Task: estimate the r²SCAN+rVV10 result for anti-K2NiF4-type Sr₄Sb₂O.
Answer: in-plane (ab) hole effective mass 0.37 m0 and hole eff. mass (c direction) 1.6 m0

Q: What does r²SCAN+U+rVV10 give for RbPbVCl₆ (P312)?
A: The NV (300 K) is 1.5e+20 cm^-3, the energy offset ΔE to the next same-spin valence band is 0.26 eV and the ΔE to VB top of opposite spin is 0.73 eV.

Q: What does r²SCAN+rVV10 give for SnTe₂S₆ (C2/m)?
A: The average Sn Bader charge is 1.67 e, the average Te Bader charge is 1.25 e and the average S Bader charge is -0.70 e.

Q: What does r2SCAN give for Rh2GeAs (Pmc21)?
A: The modulus of rigidity (G) is 84.8 GPa, the Young's modulus E is 220 GPa, the Poisson ratio is 0.29, the mass per unit volume is 9.57 g/cm^3, the bulk modulus −V(∂P/∂V) is 177 GPa and the AU is 0.16.

Q: What does r2SCAN give for BaSrRh₂N₂ (P-4m2)?
A: The abs. cross section per particle volume (small sphere in water, 400–700 nm) is 28 μm²/μm³ and the abs. cross section per particle volume (small sphere in water, 700–1350 nm) is 6.3 μm²/μm³.

Q: What does r2SCAN give for Bi₂InTaO₇ (Imma)?
A: The calculated minimum direct band gap is 2.53 eV and the calculated electronic band gap Eg with SOC included is 2.15 eV.
Experiment gives Bi2InTaO7 (Fd-3m) a band gap of 2.81 eV.

Task: estimate the r²SCAN+rVV10 shifted to the HSE06 gap result for Tl2Y2UTe6 (C2/m).
Answer: 589 nm index of refraction with vibration direction nearly normal to (001) 3.08, refractive index at 589 nm nearly normal to the ac plane 3.36 and index of refraction at 5° to the a-axis for a wavelength of 589 nm 3.42

Task: estimate the r²SCAN+rVV10 result for In₁₅SnBi₄ (P4/mmm).
Answer: electron occupation of the 5s subshell per indium atom 1.4, occupied In 5s band centre relative to EF -4.42 eV, electron occupation of the 5p subshell per indium atom 1.6, occupied In 5p band centre relative to EF -3.74 eV, electron occupation of the 5s subshell per tin atom 1.6 and occupied Sn 5s band centre relative to EF -6.50 eV